formula; case; theory; remark; result
a-SiO2 with OH:Si = 1:6 (Si36O75H6 cell); one triplet O2 molecule; transition-state theory on r2SCAN on r2SCAN+rVV10 geometries; "not checked against measurements; the glass is a bond-switching model; the search can miss sites where the gas takes an electron or reacts; uncertain by an order of magnitude or more; a real film may be far more permeable"; "dilute-gas permeability at 25 °C (log10 of the value in mol/(m s Pa), median of 5 cells) -31.0; dilute-gas permeability at 200 °C (log10 of the value in mol/(m s Pa), median of 5 cells) -24.9; dilute-gas permeability at 400 °C (log10 of the value in mol/(m s Pa), median of 5 cells) -21.7"
amorphous SiO2 (low density); one triplet O2 molecule, at the bottleneck of one simulation cell, centered 3.19 Å from the nearest atom of the unperturbed glass, shortest guest–host contact O···O 3.19 Å; transition-state theory on r2SCAN+rVV10; "not checked against measurements; the glass is a bond-switching model; the search can miss sites where the gas takes an electron or reacts; what the saddle joins is unconfirmed; the top is approximate, as no saddle converged; uncertain by an order of magnitude or more; a real film may be far more permeable"; "log_10 of the 25 °C dilute-gas permeability through that cell, expressed in mol s⁻¹ m⁻¹ Pa⁻¹ -10.8; log_10 of the 200 °C dilute-gas permeability through that cell, expressed in mol s⁻¹ m⁻¹ Pa⁻¹ -11.5; log_10 of the 400 °C dilute-gas permeability through that cell, expressed in mol s⁻¹ m⁻¹ Pa⁻¹ -11.8; log_10 of the 900 °C dilute-gas permeability through that cell, expressed in mol s⁻¹ m⁻¹ Pa⁻¹ -11.9"
AlN (amorphous); one H2 molecule, at one supercell's bottleneck, ringed by 4 Al and 4 N atoms and centred 1.72 Å from the nearest atom of the empty host, with a closest H–N contact of 1.65 Å; transition-state theory on r2SCAN+rVV10; "not checked against measurements; a learned potential made the glass; for the intact gas, which may also react with the glass; uncertain by an order of magnitude or more; a real film may be far more permeable"; "log_10 of the 25 °C dilute-gas permeability through that cell, expressed in mol s⁻¹ m⁻¹ Pa⁻¹ -65.3; log_10 of the 200 °C dilute-gas permeability through that cell, expressed in mol s⁻¹ m⁻¹ Pa⁻¹ -46.2; log_10 of the 400 °C dilute-gas permeability through that cell, expressed in mol s⁻¹ m⁻¹ Pa⁻¹ -36.6"
amorphous Si36N22C28H54 (SiCN:H, [H] = 39 at.%); one N2 molecule, at the bottleneck in one periodic cell, closest contact 2.41 Å between N of the gas and H of the glass, opening centred 1.78 Å from the nearest atom of the undisturbed structure; transition-state theory on r2SCAN+rVV10; "not checked against measurements; the glass is a bond-switching model; the top is approximate, as no saddle converged; uncertain by an order of magnitude or more; a real film may be far more permeable"; "log_10 of the 25 °C dilute-gas permeability through that cell, expressed in mol s⁻¹ m⁻¹ Pa⁻¹ -17.1; log_10 of the 200 °C dilute-gas permeability through that cell, expressed in mol s⁻¹ m⁻¹ Pa⁻¹ -16.0; log_10 of the 400 °C dilute-gas permeability through that cell, expressed in mol s⁻¹ m⁻¹ Pa⁻¹ -15.4"
amorphous Si28B24N54C8H10 cell representing SiBCN with 8 at.% H; one triplet O2 molecule, at the bottleneck in one glass model, encircled by 5 Si, 4 B, 1 C and 8 N atoms, centred 1.67 Å from the closest atom of the undistorted host, tightest contact 1.85 Å from guest O to host H; transition-state theory on r2SCAN+rVV10; "not checked against measurements; the glass is a bond-switching model; the search can miss sites where the gas takes an electron or reacts; may hold only below about 10^5 Pa; for the intact gas, which may also react with the glass; another electronic state may be lower; uncertain by an order of magnitude or more; a real film may be far more permeable"; log_10 of the 25 °C dilute-gas permeability through that cell, expressed in mol s⁻¹ m⁻¹ Pa⁻¹ -20.7
OSG (SiCOH) with two methyl groups per three Si atoms (modeled as Si27C18O45H54); one NO molecule; transition-state theory on PBE0-D3(BJ) on r2SCAN+rVV10 geometries; "not checked against measurements; the glass is a bond-switching model; the search can miss sites where the gas takes an electron or reacts; uncertain by an order of magnitude or more; a real film may be far more permeable; in some cells one of the path's saddles is unconfirmed, so the barrier may be too low, or the top is approximate, as no saddle converged, or what the saddle joins is unconfirmed"; "dilute-gas permeability at 25 °C (log10 of the value in mol/(m s Pa), median of 5 cells) -17.4; dilute-gas permeability at 200 °C (log10 of the value in mol/(m s Pa), median of 5 cells) -16.3; dilute-gas permeability at 400 °C (log10 of the value in mol/(m s Pa), median of 5 cells) -15.7"
FSG (SiOF) with 7 at.% F (modeled as Si36F8O68); one HCl molecule; transition-state theory on rev-vdW-DF2 on r2SCAN+rVV10 geometries; "not checked against measurements; the glass is a bond-switching model; uncertain by an order of magnitude or more; a real film may be far more permeable"; "dilute-gas permeability at 200 °C (log10 of the value in mol/(m s Pa), median of 5 cells) -23.0; dilute-gas permeability at 400 °C (log10 of the value in mol/(m s Pa), median of 5 cells) -20.6; dilute-gas permeability at 900 °C (log10 of the value in mol/(m s Pa), median of 5 cells) -18.0"
Si4O5N2 (amorphous); one NH3 molecule, one amorphous cell, at its Si7N3O4 ring bottleneck, nearest atom 2.03 Å from the center in the gas-free matrix, minimum penetrant–matrix distance H–O 1.94 Å; transition-state theory on r2SCAN+rVV10; "not checked against measurements; a learned potential made the glass; a lower path may be missing; uncertain by an order of magnitude or more; a real film may be far more permeable"; "log_10 of the 200 °C dilute-gas permeability through that cell, expressed in mol s⁻¹ m⁻¹ Pa⁻¹ -32.7; log_10 of the 400 °C dilute-gas permeability through that cell, expressed in mol s⁻¹ m⁻¹ Pa⁻¹ -27.6; log_10 of the 900 °C dilute-gas permeability through that cell, expressed in mol s⁻¹ m⁻¹ Pa⁻¹ -22.4"
PSG with a 1:8 P:Si atomic ratio (modeled as Si32P4O74); one triplet O2 molecule, bottleneck of one supercell, Si9P1O10 ring, centered 2.06 Å from the nearest atom of the pristine host, shortest guest–host distance 2.51 Å for O···O; transition-state theory on r2SCAN+rVV10; "not checked against measurements; the glass is a bond-switching model; the search can miss sites where the gas takes an electron or reacts; uncertain by an order of magnitude or more; a real film may be far more permeable"; "log_10 of the 25 °C dilute-gas permeability through that cell, expressed in mol s⁻¹ m⁻¹ Pa⁻¹ -25.3; log_10 of the 200 °C dilute-gas permeability through that cell, expressed in mol s⁻¹ m⁻¹ Pa⁻¹ -21.6; log_10 of the 400 °C dilute-gas permeability through that cell, expressed in mol s⁻¹ m⁻¹ Pa⁻¹ -19.7; log_10 of the 900 °C dilute-gas permeability through that cell, expressed in mol s⁻¹ m⁻¹ Pa⁻¹ -17.6"
a-C:H with 36 at.% H (modeled as C96H54); one CO2 molecule, at the bottleneck in one periodic cell, closest contact 1.78 Å between C of the gas and H of the glass, opening centred 1.74 Å from the nearest atom of the undisturbed structure; transition-state theory on r2SCAN+rVV10; "not checked against measurements; the glass is a bond-switching model; for the intact gas, which may also react with the glass; uncertain by an order of magnitude or more; a real film may be far more permeable"; "log_10 of the 200 °C dilute-gas permeability through that cell, expressed in mol s⁻¹ m⁻¹ Pa⁻¹ -39.4; log_10 of the 400 °C dilute-gas permeability through that cell, expressed in mol s⁻¹ m⁻¹ Pa⁻¹ -32.5"
hydrogenated amorphous silicon carbonitride (SiCN:H) with 21% H (modelled as Si46N32C26H28); one H2O molecule, at one cell's bottleneck, in a ring of 11 Si, 5 C and 6 N atoms, centred 1.71 Å from the nearest atom of the undisturbed glass, closest contact H to H 1.60 Å; transition-state theory on r2SCAN+rVV10; "not checked against measurements; the glass is a bond-switching model; for the intact gas, which may also react with the glass; uncertain by an order of magnitude or more; a real film may be far more permeable"; "log_10 of the 200 °C dilute-gas permeability through that cell, expressed in mol s⁻¹ m⁻¹ Pa⁻¹ -15.8; log_10 of the 400 °C dilute-gas permeability through that cell, expressed in mol s⁻¹ m⁻¹ Pa⁻¹ -15.7"
Si28B6P4O75 glass (a borophosphosilicate with Si, B and P in the atomic proportions 14:3:2); one HCl molecule; transition-state theory on rev-vdW-DF2 on r2SCAN+rVV10 geometries; "not checked against measurements; the glass is a bond-switching model; for the intact gas, which may also react with the glass; uncertain by an order of magnitude or more; a real film may be far more permeable; in some cells the gas reacts beyond the saddle, or the top is approximate, as no saddle converged"; "dilute-gas permeability at 200 °C (log10 of the value in mol/(m s Pa), median of 5 cells) -26.6; dilute-gas permeability at 400 °C (log10 of the value in mol/(m s Pa), median of 5 cells) -23.2; dilute-gas permeability at 900 °C (log10 of the value in mol/(m s Pa), median of 5 cells) -19.8"